First-principles data

A neutral Al vacancy (4-fold site) in Ga3AlN2P2 in P1 (32-atom cell, from the pure elements) was studied in r²SCAN, where its energy of formation equals 2.69 eV.